formula	space group	case	functional	result
NiAgBr₄	#10	-	DFT-HSE06	calculated band gap 0.0 eV
Cu₂NiY₈	#12	-	DFT-r2SCAN	Y–Cu nearest-neighbor distance 2.74 Å; Y–Ni nearest-neighbor distance 2.91 Å
Ba₉Nb₂N₁₂	#2	-	DFT-HSE06	calculated direct band gap 2.23 eV; calculated band-gap energy (incl. SOC) 2.19 eV
Ti2CAs	P63/mmc	-	DFT-r2SCAN	electric field gradient (EFG) Vzz at titanium nuclei -0.11 ×10²¹ V/m²; η of the EFG at Ti 0.00; Ti NQCC (absolute value) 0.654 MHz; highest-frequency Ti NQR line 0.140 MHz; electric field gradient (EFG) Vzz at carbon nuclei 0.13 ×10²¹ V/m²; η of the EFG at C 0.00
TcIn₃Na₃O₈	#166	-	DFT-r2SCAN	valence-band hole effective mass within the ab plane 5.4 m_e; mh* (∥ c) 18 m_e
In₃RhMg₃	#194	-	DFT-r2SCAN	real dielectric function ε1(633 nm) -10; optical dielectric constant (imaginary part, 633 nm) 21
BiSn₄Sb₃	#221	-	r2SCAN+rVV10	mean net atomic charge of Sn from Bader analysis 0.32 e; mean net atomic charge of Bi from Bader analysis -0.19 e; mean net atomic charge of Sb from Bader analysis -0.36 e
NiPt6Au	P4/mmm	-	DFT-r2SCAN	Ni–Pt nearest-neighbor distance 2.70 Å; distance between nearest platinum atoms 2.70 Å; Pt–Au nearest-neighbor distance 2.77 Å
IrCa₂SrO₆	#14	recoil-free γ-ray resonance absorption by iridium-193	DFT-r2SCAN	Ir isomer shift δ (vs. Ir metal) 0.95 mm/s
Ca2YRuO6	Pc	-	DFT-r2SCAN	stiffness coefficient c46 5.5 GPa
C7H8OS2	Pca21	-	r2SCAN+SOC	valence-band spin splitting Δv 0.00 meV; SOC-induced conduction-band spin splitting 0.00 meV
BiZnSr₂N	#11	-	r2SCAN+rVV10	stiffness coefficient c46 3.3 GPa